NiFe (R-3m) | DFT-PBEsol | formation energy per atom: 0.0 eV/atom
Cu2GaO4Sc (No. 44) | DFT (LDA) (remark: doubtful) | harmonic average of the effective mass of holes over crystal directions: 3.401 m0
As4InLiSn2 (No. 82), pressurized to 3 GPa | DFT-PBE | calculated minimum direct band gap: 0.464 eV
Y6AlC2Pb (P4/mmm), -3% biaxial strain in the (001) plane | PET-OMat-S (machine-learned potential) | E(ε) − E(0): 27.89 meV per atom | mean biaxial stress (tension positive): -6.741 GPa
Ga4TeSe3 (P3m1), +0.8% biaxial strain in the (0001) plane | HSE06@PBE | calculated energy gap: 0.9 eV
Cl6CuGaK2 (No. 225) | DFT-PBEsol (remark: without LO-TO splitting) | highest phonon wavenumber at q = 0 (without LO–TO splitting): 285 cm⁻¹
C5Nb2V2W (No. 166), (0001)-plane biaxial strain: -2% | DFT-PBEsol | near-Fermi-level density of states (DOS, window half-width ≈ 0.2 eV): 0.473 states/eV per atom | E(ε) − E(0): 14.08 meV per atom | mean biaxial stress (tension positive): -11.61 GPa
CoGeNiSi (No. 4), -1.5% biaxial strain parallel to (100), zero out-of-plane strain | PW91 (remark: doubtful: it includes the strain energy of another functional's geometry) | E(ε) − E(0): 6.459 meV per atom
NbSi2Zr (No. 47) | DFT-PBE | volume per atom: 17 Å³/atom
MoS8Ta2W (No. 25) | PBE+D3(BJ) | formation energy per atom: -1.1 eV/atom
tetragonal tin(II) oxide, (001)-plane biaxial strain: +1.2% | r2SCAN+D3(BJ) | E(ε) − E(0): 2.556 meV per atom | mean biaxial stress (tension positive): 2.214 GPa
CdS2Zn (No. 156), -3.6% uniaxial strain parallel to [1-100] | PET-OMat-S (machine-learned potential) | E(ε) − E(0): 5.656 meV per atom | uniaxial stress (tension positive): -2.110 GPa
Zr2S3Te (Pmn21) | rev-vdW-DF2 (remark: doubtful) | near-Fermi-level density of states (DOS, window half-width ≈ 0.4 eV): 0.369 states/eV per atom
Mg3ZnO4 (Pmmm), -2% uniaxial strain along [100] | HSE06@PBE | calculated minimum direct band gap: 5.441 eV
Cu4SbAs (P4mm), +2.25% biaxial strain in the (001) plane | DFT-PBE (remark: doubtful) | mean biaxial stress (tension positive): 2.582 GPa
Ag2CuIS3Te (No. 8) | DFT-PBE | volume per atom: 25 Å³/atom